GdMn2Si2 in I4/mmm by HSE06 => D(E) averaged from about 0.2 eV below to about 0.2 eV above EF 0.315 states/eV per atom, spin polarisation in the vicinity of the Fermi level -8.02 %, maximum spin magnetic moment on a single atom 7.115 μB